First-principles data

1. ordered RbSbS0.5Se1.5 (#1), arsenic atom occupying a selenium lattice site (As(Se)) (site 1 of 3), on 1 of 12 sublattice sites: DD-RSH-CAM (remark: doubtful) computed widest gap near the Fermi level 1.416 eV
2. Al6PAs3Sb2 (#156), neutral vacant aluminum site (Vac(Al)) (site 5 of 6), 48-atom supercell: DFT-PBEsol computed gap between filled and empty levels 0.000 eV
3. LaNiAl4Ge2 (R-3m), neutral La vacancy, 32-atom cell: DFT-PBEsol density of states within about 0.4 eV of the Fermi level 0.349 states/eV per atom
4. HfZrN2 (P-6m2), (11-20) surface, 6.3 Å film: DFT-r2SCAN surface energy 2.56 J/m2
5. SrLaIr (#156), neutral vacant iridium site (Vac(Ir)), supercell size: 27 atoms, reference: pure elements: r2SCAN+SOC (remark: doubtful: it includes the strain energy of another functional's geometry) formation energy 0.67 eV
6. Cu2HgSiS4 (#121): PET-OMAD-S (machine-learned potential) shear modulus (Hill average) 27.64 GPa, Young's modulus (Hill average) 74.45 GPa, elastic constant C11 105.2 GPa, elastic constant C12 73.24 GPa, elastic constant C13 68.73 GPa, elastic constant C33 98.51 GPa
7. TaNb3Mo (#2), vanadium atom occupying a tantalum lattice site, on 1 of 6 sublattice sites: DFT-r2SCAN lattice constant a 5.425 Å, lattice constant b 5.433 Å, lattice constant c 6.458 Å, mean distance from the doped site to its 14 nearest neighbours 2.989 Å, change in volume per atom -0.840 %
8. TaPt4 (#12): DFT (LDA) density of states within about 0.4 eV of the Fermi level 0.984 states/eV per atom